DFT results

tetragonal scheelite LuNbO4 by SevenNet-l3i5 (machine-learned potential) (remark: doubtful: the cell is unstable against strain in DFT) -> C11 268.1 GPa, C12 117.5 GPa, C13 76.64 GPa, C33 220.6 GPa, C44 34.20 GPa
NbMn4Pb in F-43m by WC -> net spin moment 1.5 μB/atom
kesterite Ag2ZnSiS4 by DD-r2SCANH -> theoretical bandgap 3.3 eV; vs measured: Ag2ZnSiS4 (Pc): optical gap 3.28 eV
CdBr3 in C2 by GGA-PBEsol -> volume per atom 36 Å3/atom
MgLu3O in Pm-3m, (111) biaxial strain, ε = +3% by HISS -> lowest optical phonon frequency at Γ (imaginary shown as negative) 96.98 1/cm
In2B2O4SeS in Cm by r2SCAN+D3(BJ) -> theoretical smallest valence-to-conduction band gap at the same k-point 1.764 eV
TiRuNiZn in Pmmm, in the ScRuNiZn lattice by r²SCAN (remark: doubtful) -> mean density of states in a window of roughly ±0.2 eV centred on E_F 0.274 states/eV per atom
ordered Ta0.5Nb0.5V2 in F-43m by r²SCAN -> lowest optical phonon frequency at Γ (imaginary shown as negative) 162.2 1/cm
Sr4PbS5 in I4/mmm by GGA-PBEsol -> lowest optical phonon frequency at Γ (imaginary shown as negative) 39.10 1/cm, average ε_∞ 6.599, direction-averaged lattice contribution to the thermal conductivity at room temperature 3.379 W/(m K), 300 K lattice thermal conductivity (LTC) transverse to the c axis 4.243 W/(m K), mean κ_lat of the monoisotopic crystal at room temperature 3.397 W/(m K), directionally averaged long-wavelength refractive index 2.569
Li2CaMgBr4Cl2 in P1, uniaxially strained by -2% along [010] by M11 -> theoretical bandgap 10.7 eV
CsInS2 in R-3m by HSE06 -> theoretical bandgap 2.8 eV
Cs2ZrBr5I in I4mm, (100) biaxial strain, ε = -0.8% by HSE06 -> theoretical smallest valence-to-conduction band gap at the same k-point 3.356 eV
ordered Sc0.25Al0.75N in Pm by r²SCAN -> volume per atom 11 Å3/atom
ordered NiIn0.25Al0.75 in P4/mmm by r²SCAN -> enthalpy of formation -0.5 eV atom⁻¹
HfRhNiCu in Pmmm, (001) biaxial strain, ε = +1.6% by GGA-PBEsol (remark: doubtful) -> E_strain 6.424 meV atom⁻¹
A-type Y2O3 in P-3m1, [0001]–[11-20] shear strain: +1.8% by r²SCAN -> static ε_r 19; vs measured: Y2O3 (Ia-3): static permittivity 15 (gate dielectric)
Hf5TiFe4Ni2 in I4/mmm by r²SCAN -> mean density of states in a window of roughly ±0.4 eV centred on E_F 0.661 states/eV per atom, max. Γ phonon freq. (computed cell) 271.4 1/cm, E_mix (ref. Hf3Fe2Ni and Ti3Fe2Ni, both P4/mmm) 11.79 meV atom⁻¹
Au5Sn in R32, at 10 GPa by r2SCAN+rVV10 -> mean density of states in a window of roughly ±0.2 eV centred on E_F 0.242 states/eV per atom
Mn2Al2SiGe in Imma by HSE06 -> mean density of states in a window of roughly ±0.4 eV centred on E_F 0.300 states/eV per atom, spin polarization near the Fermi level -28.97 %, maximum local spin moment 3.714 μB
ordered Pd5Mg0.5Zn0.5 in C2/m by HISS -> mean density of states in a window of roughly ±0.4 eV centred on E_F 0.695 states/eV per atom
V2PtSi2 in Immm by PBEsol+DMFT -> maximum dynamically screened moment of a d shell in the paramagnetic state 0.398 μB, maximum equal-time d-shell moment 1.979 μB, quasiparticle mass enhancement 1.398
SrSiF6 in R-3 by GGA-PBEsol -> static ε_r 4
LiLuS2 in I4_1/amd by SCAN -> directionally averaged hole effective mass (harmonic mean) 0.559 m_0
BaIrPdO6 in P312, (0001) biaxial strain, ε = -1.6% by r²SCAN -> maximum local spin moment 1.218 μB, E_strain 4.859 meV atom⁻¹, direction-averaged in-plane stress σ_ip (positive for tension) -3.251 GPa